DFT results

1. NaLiCdI4 in P2/m, no. 10: HSE06 (remark: doubtful: it includes the strain energy of another functional's geometry) mixing enthalpy with respect to Cmmm Na2CdI4 and Cmmm Li2CdI4 -0.601 meV per atom